At the r²SCAN shifted to the HSE06 gap level, monoclinic Li2SmSbS4 (#10) shows a static index of refraction (electronic only) of 2.80, an optical permittivity ε_opt of 7.86, a refractive index at a wavelength of 589 nm of 3.13, a long-wavelength Δn of 0.187, a birefringence at 589 nm of 0.276 and an absorption threshold for vertical transitions at α = 1 μm⁻¹ of 2.50 eV.

At the r2SCAN level, hexagonal TmFe6Sn6 (#191) shows an absolute local spin moment on Fe with SOC included and 4f moments omitted of 2.72 Bohr magnetons.